Simulation summary

According to r2SCAN+rVV10, tetragonal Hg5In2Se8 in #119 has a ⟨q_Bader⟩(Hg) of 0.40 e, a ⟨q_Bader⟩(In) of 1.13 e and a ⟨q_Bader⟩(Se) of -0.53 e. According to r2SCAN+rVV10, monoclinic La2AsN in #13 has a formation energy from the elements of -1.58 eV per atom. According to DFT-r2SCAN, layered perovskite K2MgF4 has an electron effective mass mn* (density of states) of 0.57 m_0, an effective density of states for electrons at T = 300 K of 1.1e+19 per cm³, an energy distance from the lowest conduction band to the next of 2.40 eV, an effective mass of holes of 9.1 m_0, a density-of-states mass md* for holes of 11 m_0 and an effective density of states at the valence band edge at 300 K of 9e+20 per cm³. At the DFT-r2SCAN level, orthorhombic Zr6Rh5Cu in #71 shows a formation energy from the elements of -0.69 eV per atom. At the r2SCAN+rVV10 level, tetragonal KBaNpS4 in #107 shows a principal EFG component Vzz at the K site of -0.58 ×10²¹ V/m², an asymmetry parameter η of the K EFG tensor of 0.04, a K quadrupolar coupling constant CQ (absolute value) of 0.840 MHz, a max. NQR freq. (K) of 0.420 MHz, a principal EFG component Vzz at the Ba site of -5.14 ×10²¹ V/m² and an asymmetry parameter η of the Ba EFG tensor of 0.03. At the r2SCAN+rVV10 level, triclinic C26H36N4O8Zn in #2 shows an electron effective mass of 19.00 m_0. At the DFT-r2SCAN level, Rb2PtO2 in I4/mmm shows an absolute local spin moment on Pt including SOC of 0.69 μB and an absolute local spin moment on O including SOC of 0.43 μB. At the r2SCAN+rVV10 level, monoclinic Hg2P2Se6 in #15 shows an electron effective mass of 0.40 m_0.